orthorhombic PtSi, (110) face, film thickness 6.1 Å | r2SCAN+SOC | density of states within about 0.2 eV of the Fermi level 0.359 states/eV per atom
ordered GaTe0.25Se0.5S0.25 [#6] | LDA | electron effective mass 0.16 electron masses
Sc2Al3Ge2 [#12], (100) face, film thickness 9.6 Å | PBEsol | surface energy 1.3 J/m²
LaPdSi [#194], (11-20) face, film thickness 4.2 Å | MS-PBEl | work function 3.4 eV
ZrRu35 [#187] | optB88-vdW | density of states within about 0.4 eV of the Fermi level 0.860 states/eV per atom
Ti2Sn3Se10 [C2/m] | HSE12 | calculated band gap 0.0 eV
YWN3 [#161], neutral yttrium monovacancy (V_Y), relative to the pure elements, supercell of 40 atoms | HSE06 (remark: doubtful: it includes the strain energy of another functional's geometry) | formation energy 10.5 eV
stannite-type Cu2ZnGeS4, copper-site silicon (Si_Cu), site fraction 1/10 | r2SCAN+rVV10 | calculated widest gap near the Fermi level 0.500 eV | calculated gap between filled and empty levels 0.000 eV; vs observed: undoped Cu2ZnGeS4 (stannite, I-42m): band gap = 2.25 eV (300 K, direct)
Cu2SnCl6 [R3] | rVV10 | calculated widest gap near the Fermi level 2.429 eV | calculated gap between filled and empty levels 0.349 eV
Cu3Au-type Ni3Sn, nickel-site iridium (Ir_Ni), site fraction 1/24 | r2SCAN | density of states within about 0.4 eV of the Fermi level 0.803 states/eV per atom
LiSnBr3 [R3c], (11-20) surface, 3.6 Å film | r2SCAN | ionization energy 6.7 eV
Ga6AlSb7 [#146], neutral antimony monovacancy (V_Sb) (site 3 of 3), relative to the pure elements, supercell of 28 atoms | LAK (remark: doubtful: it includes the strain energy of another functional's geometry) | formation energy 3.1 eV